Calculated properties

Q: What does DFT (r2SCAN) give for the (11-20) facet of HfZr₃Sb₂P₂ in P3m1 (slab thickness = 5.7 Å)?
A: The electron work function is 4.14 eV.

Task: estimate the DFT-PBEsol result for a (100)-oriented film of Nb₂Au (with a thickness of about 8 Å).
Answer: electron work function 3.84 eV

Q: What does DFT (LDA) give for a (010)-oriented film of NiAgSe₃ (~12 Å thick, indexed on the ordered crystal's axes, outermost Se replaced by Te)?
A: The electron work function is 4.97 eV.

Task: estimate the N12 result for a (11-20) film of LaTaSi3 (about 9 Å thick (on the ordered crystal's own axes)).
Answer: electron work function 4.10 eV

Task: estimate the DFT-PBEsol result for the (010) facet of Pd₅NiGeSi₂ in Amm2 (slab thickness = 22.5 Å).
Answer: electron work function 4.77 eV

Q: What does HSE06+D3(BJ) give for a nanosheet of HfZrTaSe₆ in R3 (2L)?
A: The electron work function is 5.00 eV.

Task: estimate the HISS result for the (100) facet of Ru₂CoNiAl₄ in I4/mmm (slab thickness = 4.2 Å).
Answer: electron work function 4.83 eV

Q: What does DFT (LDA) give for the (110) facet of TiPdCuIn in F-43m (slab thickness = 8.9 Å)?
A: The electron work function is 4.34 eV.

Task: estimate the MS0 result for the (100) surface of In2AlSb3 in Cmc21 (8.9 Å film).
Answer: electron work function 4.52 eV

Task: estimate the HSE06+D3(BJ) result for a nanosheet of HfTaS₃Se in Pm (layer number N = 1) (remark: doubtful).
Answer: electron work function 5.17 eV

Q: What does r2SCAN+rVV10 give for the (100) surface of NiS2 in Pnnm (9.0 Å film)?
A: The electron work function is 5.24 eV.

Task: estimate the DFT-PBEsol result for the (110) facet of Mn₄Co₃Ni in P4/mmm (slab thickness = 4.0 Å).
Answer: electron work function 4.72 eV